Calculated properties

With PBE+D3(BJ), we obtain for 1T-tantalum disulfide in P-3m1 a frequency of the lowest Γ-point optical mode (negative values denote imaginary frequencies) of 228.5 cm⁻¹.